Compound	Method	Si-L bond length in the reactant (L = leaving ligand, bound through C) [angstrom]	Total Wiberg-Mayer bond order to the leaving ligand	Reciprocal of the compliance constant of the bond that breaks [N/m]	Bader fragment charge of the leaving ligand before dissociation [e]	Electronic dissociation energy with fragments kept at their geometries in the reactant [kJ mol⁻¹]
gas-phase reaction SiH3(CF3) → SiH3 + CF3	PBE0-D3(BJ)	1.933	0.84	256	-0.75	363